Computed values

SiH2 on Si-terminated tetragonal MoSi2(112)
functional: rev-vdW-DF2
shortest adsorbate-surface Si-Si bond length: 2.27 Å
closest Si(ads)–Mo(surf) contact: 2.61 Å
length of the Si–H bond in the adsorbed state: 1.50 Å

SiCl(ads) on (Ni,Si)-terminated NiSi(111) (Si precoverage = 13.0 atoms/nm²), cell cross-section 1.16 nm^2
functional: rev-vdW-DF2
shortest adsorbate-surface Si-Si bond length: 2.34 Å
length of the Si–Cl bond in the adsorbed state: 2.08 Å

SiCl2 adsorbed on Si-terminated tetragonal WSi2(112)
functional: rev-vdW-DF2
shortest adsorbate-surface Si-Si bond length: 2.28 Å
closest Si(ads)–W(surf) contact: 2.54 Å
length of the Cl–Si bond in the adsorbed state: 2.09 Å

SiHI adsorbed on Si-terminated ZrSi2(021) (axes c < a < b)
functional: rev-vdW-DF2
shortest adsorbate-surface Si-Si bond length: 2.40 Å
closest Si(ads)–Zr(surf) contact: 3.30 Å
length of the Si–H bond in the adsorbed state: 1.50 Å
length of the Si–I bond in the adsorbed state: 2.53 Å

atomic Si adsorbed on Co/Si-terminated CoSi(100) precovered with 14.1 Si per nm², cell cross-section 1.56 nm^2
functional: rev-vdW-DF2
remark: an adsorbed state may be short-lived
shortest adsorbate-surface Si-Si bond length: 2.35 Å

SiI adsorbed on Si-terminated TiSi(210) (axes b < c < a)
functional: rev-vdW-DF2
shortest adsorbate-surface Si-Si bond length: 2.47 Å
closest Si(ads)–Ti(surf) contact: 2.52 Å
closest I(ads)–Ti(surf) contact: 2.85 Å
length of the Si–I bond in the adsorbed state: 2.74 Å

SiHCH3/C49-TiSi2(021) (Si-terminated, a < c < b)
functional: rev-vdW-DF2
shortest adsorbate-surface Si-Si bond length: 2.28 Å
closest Si(ads)–Ti(surf) contact: 2.74 Å
closest H(ads)–Ti(surf) contact: 1.91 Å
length of the C–H bond in the adsorbed state: 1.10 Å
length of the C–Si bond in the adsorbed state: 1.88 Å
length of the Si–H bond in the adsorbed state: 1.63 Å

SiHCl adsorbed on Si-terminated HfSi(210) (axes b < c < a)
functional: rev-vdW-DF2
shortest adsorbate-surface Si-Si bond length: 2.45 Å
closest Si(ads)–Hf(surf) contact: 2.61 Å
closest Cl(ads)–Hf(surf) contact: 2.57 Å
length of the Si–H bond in the adsorbed state: 1.50 Å
length of the Si–Cl bond in the adsorbed state: 2.33 Å

cyclo[CH(SiI2)CHCHCHCH](ads) on NiSi2(111), Si-terminated
functional: rev-vdW-DF2
shortest adsorbate-surface Si-Si bond length: 2.30 Å
closest C(ads)–Si(surf) contact: 2.01 Å
length of the I–Si bond in the adsorbed state: 2.50 Å
length of the Si–C bond in the adsorbed state: 1.90 Å
longest C-C bond length in the adsorbate: 1.56 Å

cyclo[CH(Si)CHCHCHCH](ads) on Mo3Si(110), Si-terminated
functional: rev-vdW-DF2
shortest adsorbate-surface Si-Si bond length: 2.46 Å
closest Si(ads)–Mo(surf) contact: 2.48 Å
length of the Si–C bond in the adsorbed state: 1.94 Å
longest C-C bond length in the adsorbate: 1.49 Å

SiI adsorbate on CoSi2(111), Si-terminated
functional: rev-vdW-DF2
shortest adsorbate-surface Si-Si bond length: 2.47 Å
closest Si(ads)–Co(surf) contact: 2.51 Å
length of the Si–I bond in the adsorbed state: 2.49 Å

SiHCl adsorbed on Si-terminated TaSi2(10-12)
functional: rev-vdW-DF2
shortest adsorbate-surface Si-Si bond length: 2.44 Å
closest Si(ads)–Ta(surf) contact: 2.57 Å
closest H(ads)–Ta(surf) contact: 1.88 Å
length of the Si–H bond in the adsorbed state: 1.79 Å
length of the Si–Cl bond in the adsorbed state: 2.08 Å